{"compound": "PbBr2", "space_group": "Cmce, orthorhombic", "method": "r²SCAN", "calculated smallest direct gap [eV]": 2.966, "measured": "PbBr2 (Pnma): band gap 4.23 eV (from exciton spectrum)"}
{"compound": "alpha-GeSe", "space_group": "Pnma, orthorhombic", "method": "PET-OMat-S (machine-learned potential)", "remark": "doubtful: it includes the strain energy of another functional's geometry", "formation energy [eV/atom]": -0.22, "measured": "formation enthalpy -50.3 kJ/mol (298.15 K)"}
{"compound": "Ge2SnN4", "space_group": "Pm", "method": "PET-OMAD-S (machine-learned potential)", "volume [Å³/atom]": 13.5}
{"compound": "MgZnO2", "space_group": "P4/mmm", "system": "(110) surface, 8.5 Å film", "method": "PET-OMAD-S (machine-learned potential)", "surface energy [J/m2]": 0.81}